First-principles data

Hf3MoN6 (Pnma) was studied in r²SCAN, where its cell volume per atom equals 13.3 A^3/atom.

Ge3MoN4 (R-3m) was studied in r²SCAN, where its cell volume per atom equals 12.3 A^3/atom.

Within r²SCAN, the indium aluminum oxide In2AlO4 (P-1, no. 2) is found to have a cell volume per atom of 12.6 A^3/atom.

MoNi3As3 (Pbam) was studied in r²SCAN+rVV10, where its ρ equals 8.35 g cm⁻³, its formation energy with respect to competing phases equals 39 meV per atom, its cohesive energy (E_coh) equals 4.56 eV/atom and its density of states at the Fermi level equals 0.38 per eV per atom.

LaMg2GaO5 (C2/m) was studied in r²SCAN, where its ρ equals 5.23 g cm⁻³, its formation energy with respect to competing phases equals 67 meV per atom and its cohesive energy (E_coh) equals 5.61 eV/atom.

Within r²SCAN, the iron nickel silicide FeNiSi (F-43m, no. 216) is found to have a ρ of 5.90 g cm⁻³, a formation energy with respect to competing phases of 217 meV per atom, a cohesive energy (E_coh) of 4.83 eV/atom and a density of states at the Fermi level of 0.45 per eV per atom.

The (100) facet of tantalum silicide Ta4Si3 (I-43d, no. 220) was studied in r²SCAN, where its WF equals 4.48 eV.

Within r²SCAN+rVV10, In4As2S3 (Cc) is found to have a ρ of 4.72 g cm⁻³, a formation energy with respect to competing phases of 61 meV per atom and a cohesive energy (E_coh) of 3.41 eV/atom.

Within r²SCAN, AlGe2N3 (P3m1, no. 156) is found to have an E_form of -0.47 eV/atom.

Within r²SCAN, the lithium yttrium iron telluride Li3Y2Fe5Te10 (C2/m, no. 12) (remark: the magnetic order is undecided) is found to have a maximum local moment m_max of 3.46 μ_B, a J_s of 0.00 T, a modulus of the electron spin polarization P(E_F) of 0.00 % and a ferromagnetic stabilization energy relative to the lowest competing magnetic order of -49.9 meV per magnetic atom.

Within r²SCAN, the (11-20) surface of CuCrS2 (R3m) is found to have a specific surface energy of 0.76 J m-2.

the zirconium oxide Zr5O3 (Imm2, no. 44) was studied in r²SCAN, where its ρ equals 6.85 g cm⁻³, its formation energy with respect to competing phases equals 27 meV per atom, its cohesive energy (E_coh) equals 6.81 eV/atom and its density of states at the Fermi level equals 0.14 per eV per atom.

La6O10 (C2/m, no. 12) was studied in r²SCAN, where its formation energy with respect to competing phases equals 4 meV per atom.

the scandium molybdenum oxide ScMoO3 (P-1, no. 2) was studied in HSE, where its calculated energy band gap equals 2.71 eV.

Within r²SCAN, Nb3Ge5 (Immm) (no spin) is found to have an E_form of -0.30 eV/atom.

intermetallic Ni3Pt (P6_3/mmc, no. 194) was studied in r²SCAN, where its cell volume per atom equals 11.9 A^3/atom.

Within r²SCAN+rVV10, NiScSe (Immm) is found to have an E_form of -1.21 eV/atom.

Within r²SCAN+U, CrF (chromium monofluoride) (Pnma, no. 62) is found to have a cell volume per atom of 14.2 A^3/atom.

Within r²SCAN, BiVO4 (bismuth vanadate) (Cc, no. 9) is found to have a net spin moment of 0.00 μB/atom.

Within r²SCAN+rVV10, MnFeSe2I (P21/m) (remark: the magnetic order is undecided) is found to have a maximum local moment m_max of 4.20 μ_B, a J_s of 0.00 T, a modulus of the electron spin polarization P(E_F) of 0.00 % and a ferromagnetic stabilization energy relative to the lowest competing magnetic order of -156 meV per magnetic atom.

Within G0W0@r²SCAN (with r²SCAN's spin-orbit coupling added), Bi2ZnTiO6 (bismuth zinc titanate) (P1, no. 1) is found to have a calculated minimum direct band gap (G0W0+SOC) of 4.44 eV and a calculated direct QP gap minus fundamental QP gap (G_0W_0, SOC included) of 0.19 eV.

MoCoSi (Cmcm) was studied in r²SCAN, where its cell volume per atom equals 12.0 A^3/atom.

GaLiSiSe4 (I-4, no. 82) was studied in HSEsol, where its net spin moment equals 0.00 μB/atom.

Within r²SCAN+U, BaFe(AsO4)2 (C2/m) is found to have a net spin moment of 0.00 μB/atom.